Q: What does r2SCAN+U give for ZnMg14CuO16 in Cmmm, no. 65?
A: The B_0 is 169 GPa.

Q: What does r2SCAN+rVV10 give for La4InSb2 in I-42d?
A: The B_0 is 53 GPa.

Task: estimate the r²SCAN result for InAsO3 in Pnma, no. 62.
Answer: B_0 124 GPa

Task: estimate the r²SCAN result for BaSb2B2O7 in R32, no. 155.
Answer: B_0 83 GPa